Computed values

With HSE, we obtain for Ca₄GeTe₃Se₂ in #1 a volume of 30 Å^3/atom. With r²SCAN, we obtain for the (110) surface of Hf5MoRu4 in P4/mmm (6.8 Å film) a work function φ of 4.5 eV. Calculations on a (100) slab of CoPd₃ in #139 (3.8 Å thick) with r²SCAN (remark: doubtful: it includes the strain energy of another functional's geometry) yield an E_surf of 1.6 J/m2. With r²SCAN, we obtain for a (101̄0) slab of ordered YPt₂In₀.₅Al₀.₅ in #164 (11.5 Å thick) a density of states within about 0.2 eV of the Fermi energy of 0.490 states/eV per atom. Calculations on substitutional nitrogen on the oxygen site (site 1 of 5) in NaBaScSi₂O₇ in #11 (1 of 14 replaced) with SCAN+rVV10 (remark: doubtful: it includes the strain energy of another functional's geometry) yield a substitution energy of 4.9 eV. With vdW-DF-C09, we obtain for a (101) film of Mn3N2 (about 11 Å thick) (remark: not the ground state; doubtful) a work function φ of 4.4 eV. With r²SCAN, we obtain for a (100) slab of Hf₂Ni₂Zn₃ in #12 (8.2 Å thick) a density of states within about 0.2 eV of the Fermi energy of 0.699 states/eV per atom. With GGA-PBEsol, we obtain for O substituting for F in Rb2OsF2Br4 in C2/m (1 in 8) a substitution energy of 1.2 eV. With GGA-PBEsol, we obtain for CaCu3Si2Ge2O12 in C2/m a volume of 9 Å^3/atom. Calculations on a (100) slab of RbCaSb in #129 (10.7 Å thick) with HSE yield an ionisation energy of 3.6 eV. With r²SCAN, we obtain for the (001) surface of Y2HfO5 in Cmcm (5.4 Å film) an ionisation energy of 4.2 eV. With r²SCAN, we obtain for a (100) slab of ordered SrMg₀.₅Zn₀.₅Bi₂ in #119 (6.8 Å thick) an E_surf of 0.6 J/m2. With MACE-MPA-0 (machine-learned potential), we obtain for PbBiSbO₆ in #149 a shear modulus (VRH average) of 36.86 GPa, an isotropic Young's modulus in the Voigt–Reuss–Hill (VRH) scheme of 95.84 GPa, a maximum zone-centre phonon frequency ω_max of the modelled cell of 588.0 1/cm, a formation energy referenced to the P3̄1m phases of PbSb₂O₆ and PbBi₂O₆ of 4.144 meV/atom, a Hill-averaged Poisson ratio of 0.300 and a polycrystalline longitudinal elastic wave velocity v_l of 4.213 km s⁻¹. With HISS, we obtain for HfAt₄ in #2 a theoretical widest band gap in the vicinity of the Fermi level of 2.737 eV and a theoretical E_LUMO − E_HOMO of 2.737 eV. With HSE, we obtain for substitutional calcium on the barium site in BaZn₂ in #74 (1 of 8 replaced) a substitution energy of 0.0 eV. With GGA-PBEsol, we obtain for Pt2Ni2Cu3Ru in I4mm a mass density of 13.41 g cm⁻³, an average distance from each atom to its closest neighbor of 2.512 angstrom, a lattice constant a of 3.749 angstrom, a lattice constant c of 14.08 angstrom, an average nearest-neighbor distance around Cu (CN = 12) of 2.576 angstrom and an average nearest-neighbor distance around Ru (CN = 12) of 2.627 angstrom. With SCAN, we obtain for SrLaAsS in #160 a harmonic mean of the directional hole effective masses of 0.611 m_e. Calculations on the (100) surface of Ti3PdAl2 in Cmmm (7.6 Å film) with HSE yield a theoretical energy band gap of 0.0 eV. With rev-vdW-DF2, we obtain for Sc₂Rh₄Pt₂B in #139 a density of states within about 0.4 eV of the Fermi energy of 0.625 states/eV per atom. With EAM (force field), we obtain for Au₂Ag₇ in #189 a shear modulus (VRH average) of 26.55 GPa, an isotropic Young's modulus in the Voigt–Reuss–Hill (VRH) scheme of 73.52 GPa, an elastic stiffness c11 of 152.5 GPa, an elastic stiffness c12 of 86.85 GPa, an elastic stiffness c13 of 72.91 GPa and an elastic stiffness c33 of 185.7 GPa. With PET-OMAD-S (machine-learned potential), we obtain for Sr₂SbBr in #141 a volume of 35 Å^3/atom. With r²SCAN, we obtain for a (110) slab of La₂AsTe in #123 (12.5 Å thick) (remark: doubtful) a density of states within about 0.2 eV of the Fermi energy of 0.371 states/eV per atom. With GGA-PBEsol, we obtain for Fe substituting for Nb in Nb3In in Pm-3n (1 in 24) a density of states within about 0.4 eV of the Fermi energy of 1.227 states/eV per atom, a spin polarization around the Fermi energy of -5.42 % and a largest atomic spin magnetic moment of 1.988 Bohr magnetons. Calculations on a (101̄0) slab of Ta₂RuN₃ in #189 (13.3 Å thick) with HSE12 yield a theoretical energy band gap of 0.0 eV.